formula, symmetry, theory, remark, ΔEf [eV atom⁻¹]
NaCu2LaSb2, P-3m1, HSE06, doubtful: it includes the strain energy of another functional's geometry, -0.71
Tl2MgFCl3, Immm, r²SCAN, -, -1.93
ordered ZnS0.25Se0.5Te0.25, "C222, no. 21", PET-OMat-S (machine-learned potential), -, -0.66
NaSrLaBr6, "P3, no. 143", PBEsol, -, -2.13